Calculated properties

When an m-Hf0.5Zr0.5O2 (-101) slab in vacuum (P21/c, 8 cation layers) (alternating Hf and Zr planes, 3 H2O adsorbed per 35 Å² cell on each surface) is calculated with r²SCAN+rVV10 (remark: not checked against measurements), the interlayer spacing between cation layers 1 and 2 (numbered from the surface, averaged over both faces) is 2.046 Å, the interlayer spacing between cation layers 2 and 3 (numbered from the surface, averaged over both faces) is 1.990 Å, the interlayer spacing between cation layers 3 and 4 (numbered from the surface, averaged over both faces) is 1.982 Å and the interlayer spacing between cation layers 4 and 5 (numbered from the surface, averaged over both faces) is 1.987 Å. We ran r²SCAN+rVV10 on an m-HfO2 (100) slab in vacuum (P21/c, 3 cation layers) (clean surface) (remark: not checked against measurements; it may have no barrier to the lower form; only metastable) and found that its out-of-plane distance between metal-ion layers 1 and 2, numbered from the termination with the higher vacuum level is 2.221 Å and its out-of-plane distance between metal-ion layers 2 and 3, numbered from the termination with the higher vacuum level is 2.681 Å. We ran r²SCAN+rVV10 on an m-ZrO2 (100) slab in vacuum (P21/c, 6 cation layers) (O → NH substitution, 1 per 28 Å² on each side) (remark: not checked against measurements) and found that its interlayer spacing between cation layers 1 and 2 (numbered from the surface, averaged over both faces) is 2.143 Å, its interlayer spacing between cation layers 2 and 3 (numbered from the surface, averaged over both faces) is 2.793 Å and its interlayer spacing between cation layers 3 and 4 (numbered from the surface, averaged over both faces) is 2.256 Å.